Simulation summary

- gas-phase reaction RuCl2(CO)3 → RuCl2(CO)2 + CO: rev-vdW-DF2//PBE0-D3(BJ) (remark: not checked against measurements) ΔH_rxn at 298 K 141.0 kJ mol⁻¹
- the gas-phase reaction SiH3(OiPr) → SiH3(OH) + propene: ωB97M-V//PBE0-D3(BJ) (remark: not checked against measurements) heat of reaction at 298 K (ΔH, negative if exothermic) 61.8 kJ mol⁻¹, ΔGr at 298 K and 1 bar 13 kJ mol⁻¹, ΔGr at 500 K and 1 bar -21 kJ mol⁻¹, ΔGr at 700 K and 1 bar -56 kJ mol⁻¹